Computed values

PBE predicts that a (110)-cut slab of gold (thickness ≈ 13 Å, Pt substituted for the outermost Au) has an E_vac − E_F of 5.13 eV.
PBEsol gives a C2TaV(10-10) slab [R-3m, No. 166] (4.4 Å slab) a surface energy of 3.93 J/m^2.
r2SCAN gives AgCuIn4 [I422, No. 97] a near-Fermi-level density of states (DOS, window half-width ≈ 0.4 eV) of 0.383 states/eV per atom.
PBEsol predicts that a MgO3Zn2(010) slab [Imm2, No. 44] (14.5 Å slab) has a surface energy of 1.07 J/m^2.
PBE+D3(BJ) gives Al3In2Ga3N8 [P-4] (remark: doubtful: it includes the strain energy of another functional's geometry) an E_form of -0.66 eV per atom.
PBEsol predicts that a Be2Si2TaY(11-20) slab [P-3m1, No. 164] (7.4 Å slab) has a near-Fermi-level density of states (DOS, window half-width ≈ 0.2 eV) of 0.504 states/eV per atom.
LDA predicts that Ba2SrTi3O9 [P-3m1] has an atomic volume of 12.0 Å3/atom.
PBE+rVV10L predicts that HfNTi [Pmn21, No. 31] has a near-Fermi-level density of states (DOS, window half-width ≈ 0.2 eV) of 0.467 states/eV per atom.
rev-vdW-DF2 gives an In substitutional on Zn (InZn) in Mg5O7Zn2 [C2/m, No. 12] (1/6 substitution) (remark: doubtful: it includes the strain energy of another functional's geometry) a ΔE_sub of 2.11 eV.
PBEsol gives a neutral Si vacancy in willemite-II Si3N4 [I-43d] (28-atom cell, N-rich) (remark: doubtful: it includes the strain energy of another functional's geometry) a formation enthalpy of 8.16 eV.
PBE gives a Ga substitutional on Si (GaSi) (site 6 of 8) in GeSi2 [Pm, No. 6] (6.25% Ga doping) a unit-cell edge length a of 6.826 Å, a cell parameter along the b axis of 3.946 Å, a lattice parameter c of 9.678 Å, an average bond length at the dopant site (4 nearest neighbors) of 2.441 Å and a volumetric strain based on volume per atom of 0.839 %.
PBEsol predicts that a Li2Pt(11-20) slab [P6/mmm, No. 191] (10.4 Å slab) has an avg. NN distance r_NN of 2.460 Å, a film thickness measured between the outermost atomic centers of 8.449 Å and a minimum interatomic distance of 2.342 Å.
PBEsol gives Ga3AlAs3N [Pm] a mean nearest-neighbour (NN) distance of nitrogen for a coordination number of 4 of 2.060 Å and a mean nearest-neighbour (NN) distance of arsenic for a coordination number of 4 of 2.433 Å.
LDA predicts that a Pt substitutional on Ag (PtAg) in AgTi2 [I4/mmm, No. 139] (1/9 substitution) (remark: doubtful: it includes the strain energy of another functional's geometry) has a ΔE_sub of -1.65 eV.
When SnO2 (P42/mnm) is measured, the ionisation energy is 7.9 eV. RPBE+D3 gives a rutile tin(IV) oxide(100) slab [P42/mnm, No. 136] (4.8 Å slab) a VBM depth below vacuum of 7.89 eV.
LDA predicts that a FeNiPd(010) slab [Imm2, No. 44] (8.8 Å slab) has a total magnetic moment per atom of 1.31 μ_B/atom.
PBEsol predicts that KLi6NaO8Pb2 [P1, No. 1] has a Hill-averaged shear modulus G_H of 30.87 GPa, an isotropic Young's modulus in the Voigt–Reuss–Hill (VRH) scheme of 79.53 GPa, a highest Gamma-point phonon wavenumber of the calculated cell of 594.7 1/cm, a ν_VRH of 0.288, a speed of sound (longitudinal, polycrystalline) of 4.563 km s⁻¹ and a shear sound speed (polycrystalline) of 2.489 km s⁻¹.
HSE06@PBE predicts that a Ga2InP3(11-20) slab [P3m1, No. 156] (5.9 Å slab) has a conduction band minimum below the vacuum level of 4.65 eV.
PBE+D3(BJ) gives a sheet of InGaSe2 [R3m] (3 layers) a computed electronic band gap of 0.74 eV.
vdW-DF gives a sheet of MnZnCl4 [C2/m] (1 layer) (remark: doubtful: it includes the strain energy of another functional's geometry) an E_form of -1.37 eV per atom.
PBEsol predicts that an AlGaN2(010) slab [Cm, No. 8] (4.7 Å slab) has an avg. NN distance r_NN of 1.842 Å, a film thickness measured between the outermost atomic centers of 3.231 Å and a minimum interatomic distance of 1.792 Å.
PW91 gives an Al2Mo(010) slab [Cmmm, No. 65] (6.1 Å slab) (remark: doubtful: it includes the strain energy of another functional's geometry) a surface energy of 1.81 J/m^2.
HSE06 predicts that an AlAs3GaIn(11-20) slab [P3m1, No. 156] (8.3 Å slab) has a computed electronic band gap of 1.82 eV.
r2SCAN predicts that AsGaInP [Pmm2, No. 25] has a bulk modulus K of 70 GPa.